First-principles data

1. CaScSb (space group I4/mmm): DFT (PBEsol) formation energy -0.88 eV per atom
2. Ti4TaN4 (space group I4/m): r2SCAN meta-GGA formation energy -1.70 eV per atom
3. trigonal Fe$_{2}$AlO$_{6}$ (space group P321, no. 150): r2SCAN meta-GGA formation energy -1.75 eV per atom
4. cubic Ti$_{3}$Zn$_{2}$N (space group P4$_{1}$32, no. 213): r2SCAN meta-GGA formation energy -0.84 eV per atom
5. trigonal MgZnSeS (space group P3m1, no. 156): r2SCAN meta-GGA formation energy -1.24 eV per atom
6. tetragonal CdSiP$_{2}$ (space group P$\bar{4}$m2, no. 115): r2SCAN meta-GGA formation energy -0.19 eV per atom [experiment: CdSiP2 (I-42d): formation enthalpy -108.8 kJ/mol]
7. orthorhombic LiCaBi (space group Pnma, no. 62): r2SCAN meta-GGA formation energy -0.97 eV per atom
8. hexagonal LaSeF (space group P6$_{3}$/mmc, no. 194): r2SCAN meta-GGA formation energy -3.35 eV per atom
9. tetragonal Zr$_{18}$Mo$_{18}$ON$_{17}$ (space group P4mm, no. 99), no spin: r2SCAN meta-GGA formation energy -1.31 eV per atom
10. trigonal Ti$_{8}$H (space group P$\bar{3}$m1, no. 164): r2SCAN meta-GGA formation energy -0.05 eV per atom
11. hexagonal Ge$_{2}$Sb$_{2}$Te$_{5}$: HSE06+D3 formation energy -0.09 eV per atom [experiment: formation enthalpy -96.16 kJ/mol (layered tetradymite-like, 298 K, silver-saturated, extrapolated from 455-505 K, EMF of galvanic cells)]
12. tetragonal Nb$_{5}$S$_{2}$ (space group I4/mmm, no. 139): r2SCAN+D4 formation energy -0.68 eV per atom
13. tetragonal ZrTiMo (space group P4/nmm, no. 129): r2SCAN meta-GGA formation energy 0.01 eV per atom
14. tetragonal AgGaTe$_{2}$ (space group P$\bar{4}$m2, no. 115): r2SCAN+rVV10 formation energy -0.27 eV per atom [experiment: AgGaTe2 (I-42d): formation enthalpy -140.2 kJ/mol, or -0.3633 eV/atom]
15. orthorhombic Ac$_{4}$GeTe$_{3}$ (space group Cmmm, no. 65): r2SCAN+rVV10 formation energy -1.65 eV per atom
16. icosahedral boron arsenide (B$_{6}$As): r2SCAN+rVV10 formation energy -0.21 eV per atom
17. triclinic Cu$_{16}$MnGa$_{15}$Se$_{24}$S$_{8}$ (space group P1, no. 1): r2SCAN meta-GGA formation energy -0.60 eV per atom
18. tetragonal MgGaAlO$_{4}$ (space group P4$_{1}$22, no. 91): r2SCAN meta-GGA formation energy -2.85 eV per atom
19. orthorhombic Hf$_{2}$ZrSnN (space group Cmcm, no. 63): r2SCAN meta-GGA formation energy -1.05 eV per atom
20. orthorhombic Ba$_{2}$Ge (space group Pnma, no. 62): r2SCAN meta-GGA formation energy -0.64 eV per atom
21. monoclinic RbTmW$_{2}$O$_{8}$ (space group C2/c, no. 15): HSE06 hybrid DFT formation energy -2.57 eV per atom
22. rhombohedral CuGeAsSe (space group R3m, no. 160): HSE06 hybrid DFT formation energy -0.22 eV per atom
23. Er2CBi (space group P63/mmc): r2SCAN meta-GGA formation energy -0.78 eV per atom
24. orthorhombic BaPtAs$_{2}$ (space group Cmcm, no. 63): r2SCAN meta-GGA formation energy -0.97 eV per atom